DFT results

Crystal  Space group  Case  Method  Remark  Result
tetragonal STO  I4/mcm  substitutional vanadium on the Ti site, spin state with total moment 1 μB for defect charge 0 and 2 μB for defect charge -1  HISS  depends on the cell's size; may include a distortion of the host itself  mass-weighted atomic displacement between the relaxed 0 and -1 charge states 2.69 amu^½ Å; maximum displacement of any atom between the q = 0 and q = -1 geometries 0.24 Å
amorphous In-Ga-Zn-O (In:Ga:Zn = 2:1:3)  -  O atom (bonded to 2 In and 2 Zn; 2.72 Å from the defect) at an O vacancy holding one H (charge -1; as H on metal; the missing O was bonded to 3 In and 1 Zn; nearest metals In at 2.0 Å, Zn at 2.4 Å, In at 2.4 Å, In at 2.5 Å and Zn at 2.9 Å)  r2SCAN  not checked against measurements; a learned potential made the glass; metals trap two of the electrons, and in HSE06 such forms are almost never as stable as charge +1; includes a lasting rearrangement of the glass; without the cell's charged background, about 0.2 eV higher per unit of positive charge; with the core hole its sign may differ  initial-state O 1s core-level binding energy shift relative to the O average in the defect-free film 0.41 eV; initial-state oxygen 1s core-electron binding energy minus that of the same atom without the defect 0.40 eV
hydroxylated monoclinic HfO2(-111) (2.3 terminal and 2.3 bridging OH per nm²) with OH replaced by Cl at 3.1 per nm²  -  recoil ejection of HfCl from the surface, Hf at z_top − 2.51 Å (z_top = highest atom), HfCl kicked as one unit along the outward normal with its shared ligands, bonded to the surface via 6 Hf-O, 1 Hf-Cl and 1 Cl-Hf, A = 1.31 nm², T = 0 K  r2SCAN molecular dynamics  not checked against measurements; the fragment may still share charge with the slab where its flight was stopped; it passes close to another atom; the threshold for a recoil of one of its atoms alone could be quite different  threshold energy for recoil ejection of Hf in the form of HfCl2O2 23.5 eV
the gas-phase ligand exchange Sn(C2H5)2(CH3)2 + Zn(C2H5)2 → Sn(C2H5)3(CH3) + Zn(C2H5)(CH3)  -  -  ωB97M-V//ωB97X-D3(BJ)  not checked against measurements  ΔH‡(298 K) relative to separated reactants on the singlet surface 124.7 kJ mol⁻¹
β-Si3N4(10-10) with NH2 and NH coverages of 4.5 and 4.5 nm⁻²  -  etch step (*N)SiF3 + HF(g) + NH3(g) → *NH + NH3(g) + SiF4(g) (HF breaking the last Si-N back bond, with NH3 as the proton's relay; once the site has reacted with 2 HF; the site also has a dative bond to *NH2), simulation box with 1.32 nm² in-plane area  r2SCAN+rVV10  -  Δμ⊥ per cell (outward positive, post-step minus pre-step surface, any gas product gone) 0.22 e Å
bixbyite indium(III) oxide  -  substitutional Ga on the In site next to substitutional Al on the In site (Ga_In–Al_In), charge +1, spin 1/2, on the In site with 6 O at a mean 2.18 Å and the In site with 6 O at a mean 2.19 Å, about C1 symmetry, nucleus: Ga with 5 O at 1.91 to 2.06 Å, part of the defect, 2.71 Å from the atom with the most spin  PBEsol on HSE06 geometries  -  net spin within the atom's Voronoi cell -0.004 electrons
amorphous In-Ga-Zn-O (In:Ga:Zn = 1:3:2)  -  Ga atom (bonded to 4 O; 3.70 Å from the defect) at an O vacancy with one H 2.6 Å away (charge -1; as H on metal; the missing O was bonded to 1 Ga and 3 Zn; the metals nearest to the vacant site are Ga at 1.5 Å, Zn at 1.7 Å, Zn at 1.8 Å, Zn at 3.0 Å and Ga at 3.3 Å)  r2SCAN  not checked against measurements; a learned potential made the glass; metals trap two of the electrons, and in HSE06 such forms are almost never as stable as charge +1; without the cell's charged background, about 0.2 eV higher per unit of positive charge; with the core hole its sign may differ  initial-state Ga 1s core-level binding energy shift relative to the Ga average in the defect-free film -0.05 eV; initial-state gallium 1s core-electron binding energy minus that of the same atom without the defect -0.02 eV
an O vacancy near the interface of orthorhombic Hf0.5Zr0.5O2(100) on amorphous Al2O3  -  1.3 Å into the amorphous Al2O3 from interface 1, total charge 0, reaction: the O vacancy + H2 → 2 H on its cations  r2SCAN + transition-state theory with a kT/h prefactor  one path at one site in one model; the H2 is bound to the site; not checked against measurements  log10 of the reverse-reaction rate per second with zero-point vibrational energy correction, 125 °C -14.6; log10 of the reverse-reaction rate per second with zero-point vibrational energy correction, 400 °C -3.1
Pd2Si  P-62m  Fe2P-type structure, in shear on (11-20) along [0001], other stresses relaxed  r2SCAN  -  small-strain shear modulus 104 GPa
S-covered Mo(211) at a coverage of 16.5 S atoms/nm², starting from the clean surface  -  reaction 1/2 S2(g) → S(surface), periodic surface cell, 0.97 nm² in area  rev-vdW-DF2//r2SCAN+rVV10  r2SCAN+rVV10 missed its lab check; a rebuilt layer, which a real surface needn't reach; r2SCAN+rVV10's magnetism here may be an artefact  ΔEr averaged over coverage from 0 to this value -2.48 eV; coverage-averaged reaction energy, 12.4 nm⁻² → this coverage -1.42 eV
R3m InGaZnO4 with Zr substituted for 4% of the Zn atoms (4.9×10²⁰ cm⁻³)  -  gallium and zinc occupying different crystal layers, neutral dopant superlattice, r2SCAN cell parameters of the undoped host, SOC excluded  LAK on r2SCAN geometries  not checked against measurements  change in VBM energy due to doping, with the host atom cores as reference -0.029 eV; valence-band-edge spectral weight after doping 84 %; Zr character at the top of the valence band 0.1 %; CBM shift upon doping, with host-core alignment -0.016 eV; CBM spectral weight 99 %; zirconium character of the conduction band edge 0.3 %
aqueous cleavage of the Si-H bond of SiH-H on an edge of a ten-atom cage cut from silicon and capped with H, as on a (100) face (a cluster model of silicon) by OH⁻ with N(CH3)4⁺  -  reactants plus 3 explicit H2O, preformed etchant complex conc. 1 M, associative mechanism  PBE0-D3(BJ)/SMD//B3LYP-D4  this method missed its lab check; the change with temperature is unreliable; B3LYP-D4 and ωB97M-V disagree, so the saddle may be misplaced  base-10 logarithm of the per-bond Eyring rate in s⁻¹ at 80 °C and a pre-associated etchant concentration of 1 mol L⁻¹ 3.3
amorphous ternary oxide containing indium and gallium in a mole ratio of 3 to 1  -  O atom (of a hydroxyl; neighbours In at 2.20 Å (which has 5 O), In at 2.24 Å (6 O), In at 2.27 Å (6 O); H at 1.017 Å; 1.02 Å from the defect) at an O vacancy holding two H (charge +2; as one H on metal and a hydroxyl; the missing O was bonded to 4 In; nearest metals In at 2.2 Å, In at 2.2 Å, In at 2.2 Å, In at 2.7 Å and In at 3.8 Å)  LAK on r2SCAN geometries  such values missed their lab check; a learned potential made the glass; the sign means little, as η is near 1  electric quadrupole coupling constant C_Q of the O-17 nucleus -3.66 MHz; electric field gradient asymmetry parameter 0.97
the aqueous equilibrium [SiO2(OH)2]²⁻ + C6H6O3 ⇌ [SiO2(C6H5O3)(OH)]²⁻ + H2O  -  ligand, in any protonation state: maltolate  ωB97M-V/SMD//B3LYP-D4 with 12 explicit outer waters  not checked against measurements, and ωB97M-V/SMD's mean absolute error on binding constants is 2.5 log units; a structure keeps a stray imaginary mode  logarithm of the equilibrium constant (log_10 K) at 25 °C 1.0; ΔrG° at 25 °C -5.5 kJ mol⁻¹
amorphous ternary oxide containing gallium and zinc in a mole ratio of 2 to 1  -  H that isn't a hydroxyl's at an O vacancy holding one H (charge 0; with one electron trapped on metals)  r2SCAN  not checked against measurements; a learned potential made the glass; such forms are almost never the stable ones; some sites may ionize in a larger cell; some sites aren't minima in HSE06  mean isotropic hyperfine coupling constant of ¹H over the 14 sites bonded to 1 Ga and 1 Zn 55 MHz
a-InGaZnO4 surface, OH coverage 6.9 nm⁻²  -  reaction O-SiCl3* + H2O → O-SiCl2(OH)* + HCl (co-reactant's ligand exchange; following O-H* + SiCl4 → O-SiCl3* + HCl; the grafted Si is bonded to one O of the surface), slab model with a 1.16 nm² lateral cell  transition-state theory on ωB97M-V//r2SCAN+rVV10  r2SCAN+rVV10 missed its lab check on barriers; a lower path may exist; one patch of a glass that a learned potential made  log10 r (r in s⁻¹ per free site), from the gas phase at 1 Torr and 100 °C -7.6; log10 r (r in s⁻¹ per free site), from the gas phase at 1 Torr and 200 °C -5.8; log10 r (r in s⁻¹ per free site), from the gas phase at 1 Torr and 300 °C -4.6; log10 r (r in s⁻¹ per free site), from the gas phase at 1 Torr and 400 °C -3.8; log10 k_ads→TS (k in s⁻¹) at 100 °C -5.2; log10 k_ads→TS (k in s⁻¹) at 200 °C -1.5